Calculated properties

RbK2OI (P4/mmm) was studied in r2SCAN+rVV10, where its heat of formation equals -1.42 eV/atom.
gallium monofluoride (GaF) (P4/nmm) was studied in DFT (r2SCAN), where its heat of formation equals -1.63 eV/atom.
Within r2SCAN+rVV10, Zn5Sb2Br4 (C2) is found to have a heat of formation of -0.52 eV/atom.
Within hybrid DFT (HSE06), Ba2LaN2H (P-3m1) is found to have a heat of formation of -0.78 eV/atom.
Within DFT (r2SCAN), Mo2Si3As (P4mm) is found to have a heat of formation of -0.28 eV/atom.
Within DFT (r2SCAN), CrMn12Ni3Si26 (P1) is found to have a heat of formation of -0.20 eV/atom.
Within r2SCAN+rVV10, NaAlSnSe4 (I-4) is found to have a heat of formation of -0.85 eV/atom.
SmThN2Cl (P3m1) was studied in DFT (r2SCAN), where its heat of formation equals -2.14 eV/atom.
Within rev-vdW-DF2, AcBiOS2 (C2/m) is found to have a heat of formation of -1.85 eV/atom.
Within DFT (r2SCAN), HfSiO (P4/nmm) is found to have a heat of formation of -1.83 eV/atom.
Within r2SCAN+rVV10, KSc2Cu3P4 (P3m1) is found to have a heat of formation of -0.76 eV/atom.
Within DFT (r2SCAN), CaZnPF (R-3m) is found to have a heat of formation of -2.09 eV/atom.